Computed values

1. cubic yttrium(III) oxide [#206], Zr_Y–O_i, charge 0, spin 1/2, on the Y site with 6 O at a mean 2.28 Å, about C1 symmetry: r2SCAN on HSE06 geometries (remark: this charge is never the stable one) sum of O atomic spin populations 1.01 electrons, sum of Y atomic spin populations 0.00 electrons, sum of Zr atomic spin populations -0.02 electrons
2. antiferrodistortive strontium titanium oxide, vanadium replacing titanium, charge 0, spin 1/2, about C1 symmetry: HSE06 (remark: some of the distortion may be the host's own) sum of O atomic spin populations 0.03 electrons, sum of Sr atomic spin populations 0.00 electrons, sum of Ti atomic spin populations 0.03 electrons, sum of V atomic spin populations 0.94 electrons
3. rutile (titania), point defect Zn_Ti, charge -1, spin 1/2, about Cs symmetry: r2SCAN on HSE06 geometries (remark: this charge is never the stable one) sum of O atomic spin populations 1.07 electrons, sum of Ti atomic spin populations -0.07 electrons, sum of Zn atomic spin populations 0.00 electrons
4. low quartz (silicon dioxide), P_Si–S_O, charge 0, spin 1/2, about C1 symmetry: DD-PBE0 on HSE06 geometries (remark: this charge is never the stable one) sum of O atomic spin populations 0.23 electrons, sum of P atomic spin populations 0.40 electrons, sum of S atomic spin populations 0.35 electrons, sum of Si atomic spin populations 0.01 electrons